[PBEsol] ordered Ga0.25Al0.75 in P2_1/m, no. 11, (100) surface plane, 19.9 Å slab: density of states within about 0.2 eV of the Fermi level = 0.395 states/eV per atom